We ran DD-r2SCAN on a vacancy of O in monoclinic HfO2 (space group P21/c) (on the O site with 4 Hf neighbours at a mean 2.20 Å, net spin 1 μB at charge +1 and 0 μB at charge 0, in a metastable form at charge +1) (remark: such values missed their lab check) and found that its emission width at 0 K (electron capture at charge +1) is 0.49 eV.
We ran HISS on the Pt interstitial in beta-N4Si3 (N↑ − N↓ equivalent to 1 μB at q = -1 and 0 μB at q = -2) (remark: one charge is never the lowest (negative U); such values missed their lab check) and found that its emission width at 0 K (electron capture at charge -1) is 0.61 eV and its emission width at 0 K (hole capture at charge -2) is 0.60 eV.
We ran HISS on Fe on Si's site in diamond cubic Si (space group Fd-3m) (net spin 3 μB at charge +1 and 4 μB at charge 0) (remark: a lower electronic state was found; the spin is unsure; such values missed their lab check) and found that its emission width at 0 K (electron capture at charge +1) is 0.11 eV.
When Si-site S in 4H-CSi (Si k-site, spin moment 0 μB at q = 0, 1 μB at q = -1, not the ground-state structure at q = 0 but a metastable one) is calculated with DD-r2SCAN (remark: such values missed their lab check), the emission width at 0 K (hole capture at charge -1) is 0.47 eV.